DFT results

LAK on r²SCAN geometries run on InGaZnO4 (amorphous, low density, 5.53 g/cm³), Ga atom (bonded to 4 O at 1.83 to 1.88 Å), undefected host, quenched structure no. 7 (remark: such values missed their lab check; a learned potential made the glass) finished: C_Q (e²qQ/h) of ⁷¹Ga = 18.0 MHz